Simulation summary

Compound; Space group; Case; Theory; Remark; Result
trigonal V2N; P-31m; Cr diffusion by exchange with a vacancy, V-site substitutional–vacancy pair, vacancy also on the V site; optB86b-vdW on r²SCAN geometries; "not checked against measurements; activation energies built on it missed their lab check"; "migration barrier (within the (001) plane) 2.64 eV; upper bound on the migration barrier (in all three dimensions) 2.83 eV; top of the highest hop in which the guest moves (above the lowest guest-vacancy pair) 2.64 eV"
gas-phase dissociative electron attachment e⁻ + Ti(NHtBu)(OMe)3 → Ti(OMe)3⁻ + NHtBu; -; -; PBE0-D3(BJ)//ωB97X-D3(BJ); not checked against measurements; thermochemical threshold energy at 0 K 3.26 eV
Al2O3 film on the Si(001) substrate; -; "Si atom (bonded to 4 Si at 2.35 to 2.37 Å; 5.6 Å from the defect's centre; 8.6 Å into the Si from the other interface) at interstitial H (charge -1; 7.4 Å into the Si from the interface) in a stack"; r²SCAN ΔSCF on HSE06 geometries; "atoms' shifts narrowly missed their lab check; one small model of the interface; the frozen core made Si's shifts 12% too large in test molecules"; core-level Si 2p binding-energy shift (relative to the same atom without the defect) -0.33 eV
cubic Si; Fd-3m; gold on the silicon site at the undissociated screw dislocation, Burgers vector 1/2⟨110⟩, line along ⟨110⟩, core structure: glide set, reconstructed with a double period, one defect per 15.4 Å of line; HSE06 on r²SCAN geometries; not checked against measurements; "most stable charge state (at the core, Fermi level at mid-gap) 0.00 e; most stable charge state (in the bulk, Fermi level at mid-gap) 0.00 e; transition level above the bulk valence band (+1/0, at the core) 0.38 eV; transition level above the bulk valence band (0/-1, at the core) 0.64 eV; transition level above the bulk valence band (+1/0, in the bulk) 0.26 eV; transition level above the bulk valence band (0/-1, in the bulk) 0.67 eV"
hydroxylated (0001) surface of wurtzite ZnO with 5.6 bridging OH groups per nm²; -; "surface O atom (bonded to H and Zn, and to Zn of the adsorbate; donating an H bond to O; 0.6 Å above the adsorbate-free surface's top heavy atom; one of 2 alike) beside reacted ZnEt2 (split into C2H5Zn (on O) and C2H5 (on Zn)), coverage = 0.92/nm2"; PBEsol ΔSCF on r²SCAN+rVV10 geometries; "its lab check passed, but had no case like this; the slab has an unscreened polarization field; the slab's own field lowers the top's lines by roughly 0.2 eV against the substrate's; other products may be lower"; "core-level O 1s binding energy (from the vacuum level of the adsorbate-free surface, calibrated to one measured line) 534.47 eV; core-level O 1s binding-energy shift (relative to the substrate's own line) 0.95 eV"
amorphous In-Ga oxide (In:Ga = 2:1); -; metal atom (of those within 4 Å) whose 1s level changes most at an O vacancy (charge +2); HSE06 ΔSCF on r²SCAN geometries; "not checked against measurements; a learned potential made the glass; some sites include a lasting rearrangement of the glass"; scatter (1σ) of the core-level In 3d binding-energy shift (over 21 sites where that is In) 0.38 eV
BN; F-43m; interstitial Zn, neutral, 1e20 defects/cm³; PBEsol (partly with r²SCAN force constants) + T-matrix and Boltzmann transport; "the same calculation in r2SCAN missed its lab check; from a small supercell, whose images affect the defect strongly"; "mean phonon-defect scattering rate (3 THz) 5.5 ns⁻¹; mean phonon-defect scattering rate (4 THz) 37 ns⁻¹; mean phonon-defect scattering rate (6 THz) 660 ns⁻¹; mean phonon-defect scattering rate (8 THz) 290 ns⁻¹; mean phonon-defect scattering rate (12 THz) 190 ns⁻¹; mean phonon-defect scattering rate (16 THz) 210 ns⁻¹"
anatase TiO2; I41/amd; Co on Ti's site, net spin 4 μB at charge -1 and 3 μB at charge -2; r2SCAN; "the host also self-traps holes; such values missed their lab check"; emission width at 0 K (hole capture at charge -2) 0.49 eV